DFT results

formula	space group	measured	functional	result
Ca2PbMoO6	Cmcm	-	r2SCAN	crystallographic density Dx 4.48 g/cm3; decomposition energy (negative if stable) 70 meV per atom; cohesive energy Ec 5.44 eV per atom
Mg2ScRuO6	P-1	-	r2SCAN	crystallographic density Dx 4.45 g/cm3; decomposition energy (negative if stable) 27 meV per atom; cohesive energy Ec 5.60 eV per atom
BeCr3O6	Pmn21	-	r²SCAN+U	crystallographic density Dx 4.65 g/cm3; decomposition energy (negative if stable) 21 meV per atom
NbSe2	P-3m1	NbSe2 (P63/mmc): density 6.28 g/cm³	r²SCAN+D4	crystallographic density Dx 5.98 g/cm3; decomposition energy (negative if stable) 6 meV per atom; density of states at the Fermi energy 0.30 per eV per atom
TlHgSeS	C2	-	r²SCAN+rVV10	crystallographic density Dx 7.55 g/cm3; decomposition energy (negative if stable) 35 meV per atom; cohesive energy Ec 2.49 eV per atom
NaCuMnO4	Pm	-	r²SCAN+U	crystallographic density Dx 4.28 g/cm3
Rb2Cr3Te2S2	Fmm2	-	r²SCAN+rVV10	crystallographic density Dx 4.31 g/cm3; decomposition energy (negative if stable) 87 meV per atom; cohesive energy Ec 3.51 eV per atom
RbLaGeS4	P21	RbLaGeS4 (orthorhombic): density 3.663 g/cm³ (single crystal, calculated from X-ray cell)	r²SCAN+rVV10	crystallographic density Dx 3.69 g/cm3; decomposition energy (negative if stable) -35 meV per atom; cohesive energy Ec 4.60 eV per atom
copper(II) chloride	P21/c	CuCl2 (C2/m): density 3.386 g/cm³, cohesive energy 2.85 eV per atom (heats of formation)	r2SCAN	crystallographic density Dx 3.73 g/cm3; cohesive energy Ec 2.84 eV per atom
TlSbO3	R-3	-	rev-vdW-DF2	crystallographic density Dx 6.86 g/cm3
Co3SbN	Fd-3m	-	PBEsol	crystallographic density Dx 8.67 g/cm3; density of states at the Fermi energy 0.79 per eV per atom
Li4Co3O7	Cm	-	r²SCAN+U	crystallographic density Dx 4.74 g/cm3; decomposition energy (negative if stable) 44 meV per atom
Mg4ZnS5	P3m1	-	r²SCAN+rVV10	crystallographic density Dx 2.96 g/cm3; decomposition energy (negative if stable) 69 meV per atom; cohesive energy Ec 3.92 eV per atom
Mn6FeIrGe	Pmn21	-	r2SCAN	crystallographic density Dx 8.80 g/cm3; decomposition energy (negative if stable) 70 meV per atom; cohesive energy Ec 4.05 eV per atom; density of states at the Fermi energy 0.56 per eV per atom
LiPbF3	Pnma	-	r²SCAN+rVV10	crystallographic density Dx 7.61 g/cm3; decomposition energy (negative if stable) 5 meV per atom; cohesive energy Ec 4.31 eV per atom
Cs2NSe6	P-1	-	r2SCAN	crystallographic density Dx 3.81 g/cm3; decomposition energy (negative if stable) 35 meV per atom; cohesive energy Ec 2.92 eV per atom
Ti2VCo3B3	Amm2	-	r2SCAN	crystallographic density Dx 6.58 g/cm3; decomposition energy (negative if stable) 12 meV per atom; cohesive energy Ec 5.85 eV per atom; density of states at the Fermi energy 0.19 per eV per atom
Cs5Fe2(N3)F10	C2/m	-	r²SCAN+U	crystallographic density Dx 3.81 g/cm3; decomposition energy (negative if stable) 135 meV per atom
CsV2F6	Imma	-	r²SCAN+rVV10	crystallographic density Dx 4.10 g/cm3; decomposition energy (negative if stable) -40 meV per atom; cohesive energy Ec 5.06 eV per atom; density of states at the Fermi energy 0.21 per eV per atom
YbMgSi	Pnma	-	PBE	crystallographic density Dx 5.68 g/cm3; decomposition energy (negative if stable) 14 meV per atom; cohesive energy Ec 3.05 eV per atom; density of states at the Fermi energy 0.77 per eV per atom
LiMg2AlF8	Cmm2	-	r2SCAN	crystallographic density Dx 3.17 g/cm3; decomposition energy (negative if stable) 14 meV per atom; cohesive energy Ec 5.04 eV per atom
K2Au2SnS4	Fddd	K2Au2SnS4 (triclinic, P-1): density 4.941 g/cm³ (X-ray density from lattice parameters)	r2SCAN	crystallographic density Dx 4.88 g/cm3; decomposition energy (negative if stable) 19 meV per atom; cohesive energy Ec 3.41 eV per atom
V3O2F4	P42/mnm	-	r2SCAN	crystallographic density Dx 4.29 g/cm3; decomposition energy (negative if stable) 6 meV per atom; cohesive energy Ec 5.57 eV per atom
YPd2Pt	P4/mmm	-	r2SCAN	crystallographic density Dx 12.01 g/cm3; decomposition energy (negative if stable) -4 meV per atom; cohesive energy Ec 5.45 eV per atom; density of states at the Fermi energy 0.48 per eV per atom